crystal	case	theory	remark	standard deviation of the initial-state O 1s core-level shift across atoms [eV]	lowest O 1s binding energy relative to the mean over O atoms (initial state) [eV]	largest upward shift of the O 1s core-level binding energy from its site-averaged value (initial-state model) [eV]
amorphous Ga-Zn mixed oxide with a molar Ga-to-Zn ratio of 1:2	84 O atoms, defect-free, quenched sample 6	r2SCAN meta-GGA	not checked against measurements; a learned potential made the glass	0.38	-0.70	0.89
amorphous InGaZnO_x (In/Ga/Zn molar ratio 1/2/1)	99 O atoms, defect-free, quenched sample 7	r2SCAN meta-GGA	not checked against measurements; a learned potential made the glass	0.36	-0.72	0.83
amorphous In-Ga mixed oxide with a molar In-to-Ga ratio of 1:2	108 O atoms, defect-free, quenched sample 7	r2SCAN meta-GGA	not checked against measurements; a learned potential made the glass	0.37	-0.91	1.10